First-principles data

With rev-vdW-DF2, we obtain for a 2D slab of InSb2Se4Br an ionization potential of 5.76 eV.

With PBEsol, we obtain for In6Ga2As7N (Pm) (remark: doubtful: the cell and its end members may not have kept one structure) an In3GaN4–In3GaAs4 mixing energy (Pm endmembers as reference) of 93.32 meV atom⁻¹.